DFT results

otherwise clean Si(001)-2×1, with its top two layers of Ge, reaction H* + H* → H2(g) (recombinative desorption) at neighbouring atoms of two dimers in one row (Ge-H and Ge-H), 2.36 nm² cell by rev-vdW-DF2//r2SCAN+rVV10 (remark: not checked against measurements; the reference surface relaxed to a lower form) -> net reaction energy to the desorbed, separated products 0.58 eV, ΔE_r to the adsorbed product state, prior to desorption 0.51 eV, E_des of the gaseous product 0.07 eV
pristine Ru(0001), reaction Ta(NMe2)5 → Ta(NMe2)4* + NMe2* (Ta(NMe2)5 = pentakis(dimethylamido)tantalum) at a full inhibitor layer of bis(dimethylamino)dimethylsilane (bound by SiMe2(NMe2)2 → SiC6H17N2* + ½ H2; 1.9 per nm²), less one molecule per cell,, 1.57 nm² cell by rev-vdW-DF2//r2SCAN+rVV10 (remark: not checked against measurements; the inhibitors move aside, over an unknown barrier) -> ΔE_r for forming the adsorbed products from the non-interacting reactants -0.86 eV
AlH2Cl_ads → AlH2_ads + Cl_ads on aluminum-terminated theta-phase CuAl2(001) by optB88-vdW//rev-vdW-DF2 (remark: this method puts whole depositions too far uphill) -> reaction energy for separately adsorbed reactants and products -0.03 eV
surface reaction Co(TMEDA)Cl2(ads) + AlH3(ads) → Co(TMEDA)Cl(ads) + AlH3Cl(ads) on CoAl(110) with Al/Co termination, tmeda: tetramethylethylenediamine by RPBE//rev-vdW-DF2 (remark: this method puts whole depositions too far uphill; may include the slab's own magnetism) -> reaction energy for separately adsorbed reactants and products -0.83 eV
reaction HI* + O* → OH* + I* on Ni/Si-terminated NiSi(010) (axes b < a < c) by r2SCAN+rVV10//rev-vdW-DF2 (remark: not checked against measurements) -> reaction energy for separately adsorbed reactants and products -1.31 eV
pristine Cu(111), reaction HfCl4 → HfCl3* + Cl* at a full inhibitor layer of 1,2,4-triazole (bound by triazole → C2H2N3* + ½ H2; 5.4 per nm²), 1.48 nm² cell by r2SCAN+rVV10 (remark: not checked against measurements; the inhibitors move aside, over an unknown barrier) -> ΔE_r for forming the adsorbed products from the non-interacting reactants -1.92 eV
the reaction MoOCl3* + Si(CH3)3* → MoOCl2* + SiCl(CH3)3* on Mo(110) by r2SCAN+rVV10//rev-vdW-DF2 (remark: this method puts whole depositions too far uphill) -> reaction energy for separately adsorbed reactants and products 1.51 eV
*Al(CH3)3Cl + *RuCl3 → *Al(CH3)2Cl + *Ru(CH3)Cl3 on Al-terminated RuAl(100) by optB88-vdW//rev-vdW-DF2 (remark: this method puts whole depositions too far uphill; an adsorbate has partly split; a bond is so stretched that an adsorbate may be little more than its pieces) -> reaction energy for separately adsorbed reactants and products -0.41 eV
pristine W(110), reaction [CH2O]* + Mo(cht)(CO)3 → [CH2O]Mo(cht)(CO)2* + CO (Mo(cht)(CO)3 = tricarbonyl(cycloheptatriene)molybdenum) at a full inhibitor layer of trimethoxy(propyl)silane (bound by Si(nPr)(OMe)3 → SiC5H13O2* + CH2O* + ½ H2; 2.0 per nm²), 1.48 nm² cell by optB88-vdW//r2SCAN+rVV10 (remark: not checked against measurements) -> ΔE_r for forming the adsorbed products from the non-interacting reactants 0.90 eV
Y2O3 in non-crystalline form, reaction Y-O + HF → Y-F + H-O of one molecule with one Y-O bond, at one 3.91 Å bond picked for a low transition state, with the attacked Y bonded to 5 O, and the leaving O to 3 Y at angles of 81°, 89° and 136° to the bond by r2SCAN+rVV10 (remark: this method missed its lab check on reaction energies; a learned potential made the glass; other bonds change too; the search is unsure in glasses with a metal; the molecule falls apart with no barrier; the attacked bond doesn't fully break; counted from a lower form of the glass) -> reaction energy ΔE referenced to the isolated molecule and the bare glass, negative if favorable -2.04 eV
(2×1)-reconstructed Si(100) carrying one Br on every dimer atom, etch step (*Si)2SiBr2 → the surface without it + SiBr2(g) (SiBr2 leaving; once the site has reacted with 1 HBr), 1.18 nm² cell by HSE06-D3(BJ)//r2SCAN+rVV10 with a ωB97M-V cluster correction (remark: not checked against measurements; includes the strain of a crowded layer) -> reaction energy with the products still adsorbed 1.83 eV
cyclo[C(CCH)CCHCHCH]* → cyclo[C(CC)CCHCHCH]* + H* on Al/Ni-terminated NiAl(110) by rev-vdW-DF2 (remark: not checked against measurements) -> reaction energy for separately adsorbed reactants and products 0.24 eV